Simulation summary

## aqueous Si–N bond hydrolysis in the silicon nitride model cluster SiF3-N(SiH3)2 with assistance from H2PO4⁻, associative attack at 1 molar etchant, with 3 more water molecules included explicitly
PBE0-D3(BJ)/SMD//B3LYP-D4 results
remark: this method missed its lab check; another of the molecules may react from a side branch more easily; another path, with a much lower barrier, may be taken instead; ωB97M-V's Si-N barriers are far below those from measured etch rates
ΔG‡ at 25 °C (maximum rise in G from the reactants or any prior minimum): 46.5 kJ/mol

## reaction AlH3(N(CH3)3)* → AlH2(N(CH3)3)* + H* on Al-terminated RuAl(100) precovered with 3.1 (Cp) per nm², A = 1.61 nm²
RPBE//rev-vdW-DF2 results
remark: the reactant is unbound in this method, so this means little
activation energy (Ea) relative to the adsorbed reactant state: 1.13 eV

## anatase TiO2 with 1 Er for Ti and 1 interstitial H in 16 formula units, lowest arrangement found, stress-free, space group Pm, the ideal anatase cell's axes a ≤ b
DFT (PBEsol) results
remark: the same calculation in r2SCAN+rVV10 missed its lab check
soft TO mode frequency for E ∥ a: 234 1/cm
soft-mode frequency along the b axis: 227 1/cm
soft TO mode frequency for E ∥ c: 270 1/cm
relative contribution of the soft mode to the lattice dielectric constant along a: 0.51
soft-mode share of the b-axis lattice permittivity: 0.11
soft-mode dielectric strength normalised to the sum over all polar phonons (E ∥ c): 0.11

## a shorted capacitor of polar (Pca21) Hf0.5Zr0.5O2 (001) between N-ended TiN(111) electrodes, 8 cation planes thick, ordered alloy, rock-salt TiN strained to fit the film, abrupt single-domain model, polarization counted from cubic fluorite, with 1/2 O added for each outermost cation at its top interface, polarized toward the top interface
RPBE on r2SCAN+rVV10 geometries results
remark: not checked against measurements; an electrode reconstructed
out-of-plane electric field in the film (negative when opposite to the polarization): 2.3 MV/cm

## reaction H2O2 + In(OH)2(OInCl2(H2O))(H2O) → InCl2(OOH)(H2O) + In(OH)3(H2O) in water, 1 molar in pure water, molecules treated as undissociated, explicit solvent omitted
ωB97M-V/SMD//B3LYP-D4 results
remark: checked against only a few measurements
Gibbs free energy of reaction at 25 °C: 49.4 kJ/mol
electronic reaction energy ΔE: 71.2 kJ/mol

## individual Mn adatom on a bare (100)-oriented cubic TaN substrate with structural distortion
transition-state theory on r2SCAN+rVV10 with rev-vdW-DF2's prefactor results
remark: this method missed its lab check on barriers; the slab's magnetism may be an artefact; a soft, vacancy-free slab, unlike the real crystal; the prefactor is assumed, and may be tenfold off
single-path hopping rate in the second most favourable direction at 25 °C: 1.2e+06 s⁻¹
single-path hopping rate in the second most favourable direction at 100 °C: 2.2e+07 s⁻¹
single-path hopping rate in the second most favourable direction at 250 °C: 6e+08 s⁻¹
single-path hopping rate in the second most favourable direction at 400 °C: 3.7e+09 s⁻¹

## wurtzite aluminium nitride, Si_{Al}-O_{N}, charge 0, Cs symmetry, local vibrational mode: the highest of 2, mostly of atoms other than the defect's O and Si, in a phonon gap
r2SCAN meta-GGA results
fraction of the mode's kinetic energy on one N atom 1.86 Å from the defect Si atom: 0.32
fraction of the mode's kinetic energy on one N atom 1.87 Å from the defect Si atom: 0.26
fraction of the mode's kinetic energy localized on the defect's Si atom: 0.09

## HCOOH* → HCO* + OH* on CH2CHCH2/Rh(211) (CH2CHCH2 precoverage = 2.8 nm⁻²), A = 1.07 nm²
optB88-vdW//rev-vdW-DF2 results
remark: the same calculation in rev-vdW-DF2 missed its lab check on clean surfaces' barriers; an adsorbed state may be short-lived; the layer rearranges into a higher form than its reference, and a lower one may exist
reverse activation energy relative to the separately adsorbed products: 0.89 eV

## splitting of the W–N bond of WO2(OH)-NHWO2OH (a molecular model of the oxidised surface of tungsten nitride) on reaction with HCl in water, 3 extra explicit H2O, [preassociated etchant] = 1 M, via initial coordination of the entering group to the metal
PBE0-D3(BJ)/SMD//B3LYP-D4 results
remark: this method missed its lab check; the change with temperature is unreliable; the metal has fewer neighbors than in many solids, so may react far more easily than its film; the metal may hold too few waters; ωB97M-V's barriers on metals are below measured ones; forms with a further bridge, which can be much lower, were left out
per-bond log10 TST rate (rate in s⁻¹) for 1 M preassociated etchant at T = 80 °C: 9.5

## reaction Mo(PhEt)2* → Mo(PhEt)* + PhEt* on Mo(321) precovered with 0.6 PhEt per nm², 1.67 nm² cell, PhEt: ethylbenzene
harmonic transition-state theory on optB88-vdW//rev-vdW-DF2 results
remark: the same calculation in rev-vdW-DF2 missed its lab check on clean surfaces' barriers; an adsorbate's ring lies on the surface, and has nearly left its metal; may be too fast, as any rise to the separated fragments isn't counted
log10 of the forward rate coefficient in s⁻¹ at 200 °C: 9.4
log10 of the forward rate coefficient in s⁻¹ at 300 °C: 10.1
log10 of the forward rate coefficient in s⁻¹ at 400 °C: 10.5

## hydroxylated hexagonal La2O3(0001) (10.0 OH/nm²), surface O atom (bonded to H and 2 La, and to Al of the adsorbate; 0.2 Å above the adsorbate-free surface's top heavy atom) beside the adsorbed product of the step O-H* + AlMe3 → O-AlMe2* + CH4, areal coverage of 0.83 per square nanometer
HSE06 ΔSCF on r2SCAN+rVV10 geometries results
remark: its lab check passed, but had no case like this; one of several forms of this termination; the surface is metastable, as it has a lower form; the substrate's O line converged slowly; the product may have lower forms; a little less sure, as it converged slowly
binding energy offset of the oxygen 1s photoemission peak from the substrate's own peak: 3.41 eV

## diamond-cubic Ge (space group Fd-3m), Cu on Ge's site, at the measured lattice, charge -1, spin 1, about C3v symmetry, nucleus: Ge with 1 Cu at 2.31 Å and 3 Ge at 2.45 Å, 2.31 Å from the atom with the most spin
r2SCAN on HSE06 geometries results
remark: the ground state is unsure; probably depends on the cell's size; sensitive to the k-mesh; rough, as it's sensitive to the k-mesh; the isotropic part lacks core polarization
isotropic hyperfine coupling A_iso of the ⁷³Ge nucleus: 3.63 MHz
⁷³Ge axial hyperfine parameter b (defined by A∥ = a + 2b): 0.08 MHz

## bare Si0.5Ge0.5(100) in the p(2×2) buckled-dimer reconstruction, surface Si atom (bonded to Si and 2 Ge, and to Cl of the adsorbate; 0.5 Å below the adsorbate-free surface's top heavy atom) beside reacted Si2Cl6 (split into Cl5Si2 (on Ge) and Cl (on Si)), areal coverage of 0.82 per square nanometer
r2SCAN ΔSCF on r2SCAN+rVV10 geometries results
remark: its lab check passed, but had no case like this; one random arrangement of the alloy; other products may be lower
binding energy Eb of the silicon 2p3/2 level with respect to the vacuum level of the surface without adsorbates (calibrated to one measured line): 105.06 eV
binding energy offset of the silicon 2p3/2 photoemission peak from the substrate's own peak: 0.85 eV
initial-state contribution to the Si 2p3/2 core-level shift relative to the substrate peak: 0.65 eV
Si 2p3/2 XPS shift due to final-state effects, measured from the substrate's own peak: 0.20 eV

## isolated Ta adatom on Ru(10-10)
transition-state theory on RPBE with PBEsol's prefactor results
remark: the same calculation in r2SCAN+rVV10 missed its lab check on barriers; the slab's magnetism may be an artefact; the prefactor is assumed, and may be tenfold off
kex per path, adatom ↔ surface atom (T = 25 °C): 7.4e-16 s⁻¹
kex per path, adatom ↔ surface atom (T = 100 °C): 2.8e-10 s⁻¹
kex per path, adatom ↔ surface atom (T = 250 °C): 0.00063 s⁻¹
kex per path, adatom ↔ surface atom (T = 400 °C): 2.1 s⁻¹

## a free-standing (001) film of 6 cation layers cut from tetragonal (P42/nmc) HfO2, indexed on a 3.6 × 3.6 × 5.2 Å cell, with 1 × (O replaced by 2 Cl) on each face per 25 Å² cell
r2SCAN+rVV10 results
remark: not checked against measurements; it may have no barrier to the lower form; only metastable
mean Bader charge of the cations in cation layer 1, counted inward from the surface and averaged over the two faces: 2.55 e
mean Bader charge of the cations in cation layer 2, counted inward from the surface and averaged over the two faces: 2.67 e
mean Bader charge of the cations in cation layer 3, counted inward from the surface and averaged over the two faces: 2.68 e

## amorphous In-Ga-Zn oxide (In:Ga:Zn = 1:2:1), In atom (neighbours O at 2.08, 2.16, 2.17, 2.23 and 2.27 Å; nearest metal Ga at 2.93 Å; 3.03 Å from the defect) at an O vacancy (charge +2; the missing O was bonded to 1 In, 1 Ga and 1 Zn; nearest metals Ga at 1.9 Å, Zn at 2.1 Å, In at 3.0 Å, In at 3.1 Å and In at 3.4 Å)
r2SCAN meta-GGA results
remark: such values missed their lab check, which had only other elements; a learned potential made the glass; the structure isn't a minimum in HSE06; includes a lasting rearrangement of the glass
¹¹⁵In quadrupole coupling C_Q (eQV_zz/h): 304 MHz
electric field gradient asymmetry parameter: 0.62

## single Cu adatom on one pseudomorphic layer of Ru grown on W(110)
RPBE results
remark: not checked against measurements; the clean slab's structure differs between functionals; the added element's arrangement is assumed
Ed (hopping, easiest direction): 0.478 eV

## alpha-cristobalite SiO2 (101) surface, single silanol coverage 4.9 /nm², reaction O-AlMeCl* + O3 → O-AlCl(OOOMe)* (oxidant's insertion; following O-H* + AlMe2Cl → O-AlMeCl* + CH4; the grafted Al is bonded to one O and one OH of the surface), surface supercell of 1.63 nm²
HSE06-D3(BJ)//r2SCAN+rVV10 results
remark: not checked against measurements
adsorption energy before reaction (negative if bound): -0.21 eV
reaction energy ΔE, separated reactants → product: -3.45 eV

## clean Al(111), intact adsorbed WF6, areal coverage of 0.91 per square nanometer
r2SCAN on r2SCAN+rVV10 geometries results
remark: partly dissociated, with a bond stretched by over 18%; at best metastable, as a reacted form is lower
adsorbate-modified work function: 5.14 eV

## amorphous oxide with a metal composition of In:Ga:Zn = 1:3:6, Zn atom (bonded to 4 O; 3.88 Å from the defect) at an O vacancy with one H 4.2 Å away (charge -1; as H on metal; the missing O was bonded to 1 Ga and 3 Zn; the metals nearest to the vacant site are Zn at 1.4 Å, Zn at 1.4 Å, Zn at 1.6 Å, Zn at 3.4 Å and Zn at 3.4 Å)
LAK on r2SCAN geometries results
remark: such values missed their lab check; a learned potential made the glass; metals trap two of the electrons, and in HSE06 such forms are almost never as stable as charge +1
nuclear quadrupole coupling constant C_Q of ⁶⁷Zn: 19.3 MHz

## diffusion of the interstitial B along the Σ3 (112)[1-10] symmetric tilt grain boundary in L12 Al3Sc
r2SCAN meta-GGA results
remark: not checked against measurements
ΔEm ([1-10]): 1.40 eV

## zinc at the coincidence-lattice interface of molybdenum (110) with the (0001) face of β-phase Si3N4, substituting for Mo 1.2 Å from the interface plane, one solute atom per 1.05 nm², matched at 15:2 surface cells, rotated by 19.5°, Si3N4 strained by 3.6% and 1.5%
r2SCAN meta-GGA results
remark: not checked against measurements; an idealized interface, with no sites tried inside the Si3N4
segregation energy relative to a substitutional site in bulk Mo (negative = favorable segregation): -0.77 eV

## HF2⁻ attack on a SiF3-OSiH3 cluster representing SiO2 with Si–O bond rupture in aqueous medium, associative attack at 1 molar etchant, with 2 more water molecules included explicitly
LC-ωPBE-D3(BJ)/SMD//B3LYP-D4 results
remark: this method missed its lab check; no saddle was found, so a constrained structure stands in for it
Gibbs free energy change at 25 °C from the separated reactants to transition state 1 (Si-F bond-forming step): 30.8 kJ/mol

## interstitial H in amorphous In2O3 (in cells of 150 atoms), -1 charge state, OH with O bonded to In×3 (2.12/2.13/2.31 Å), d(H···O) = 1.63 Å to the next O
r2SCAN meta-GGA results
remark: a learned potential made the glass; this method's wavenumbers just missed their lab check
O-H stretching frequency in the harmonic approximation: 3102 1/cm
O–H distance: 0.994 angstrom
QB(H): 0.61 e